[HISS] Fe2PtPdNi2 intermetallic in P4/mmm: density of states within about 0.2 eV of the Fermi energy = 0.317 states/eV per atom, spin polarisation in the vicinity of the Fermi level = -34.95 %
[DFT-r2SCAN] rubidium neodymium sulfide (RbNdS2) in R-3m, (11-20)-oriented surface, 4.1 Å film: E_vac − E_CBM = 3.50 eV
[HLE16] Sc4SiGe3O14 in P1: harmonic mean of the directional hole effective masses = 2.619 m_0
[DFT (LDA)] InGa2N2As in Imm2: density of states within about 0.4 eV of the Fermi energy = 0.132 states/eV per atom
[DFT-r2SCAN] scandium sulfide (Sc2S) in P63/mmc, (10-10)-oriented surface, 14.8 Å film: ⟨dNN⟩ = 2.584 angstrom, slab thickness between the outermost nuclei = 13.44 angstrom, shortest nearest-neighbor distance = 2.484 angstrom
[DFT-HSE06] 15R-ZnS, tellurium on the sulfur site (site 1 of 5), 1 in 15 (remark: doubtful: it includes the strain energy of another functional's geometry): substitution energy E_sub = 1.12 eV
[DFT-HSE06] Pd2Au5Zn intermetallic in Pbam: density of states within about 0.4 eV of the Fermi energy = 0.216 states/eV per atom
[DFT-HSE06] Tl4CdHgSi2Te8 in P-42m: enthalpy of formation = -0.32 eV per atom
[DFT-PBEsol] ScAg2GaS4 in I-4, Zn substituting for Ga, 1 in 5: substitution energy E_sub = 1.13 eV
[rSCAN] titanium chromium phosphide (TiCrP) in P-62m: calculated energy gap = 0.00 eV
[DFT-HSE06] Ru2Zn11In intermetallic in Pmma, middle pair (remark: doubtful: it includes the strain energy of another functional's geometry): defect–defect interaction energy (negative if attractive) = -0.081 eV
[DFT (LDA)] 211 MAX phase V2AlC, selenium on the carbon site, 1 in 8: density of states within about 0.4 eV of the Fermi energy = 0.645 states/eV per atom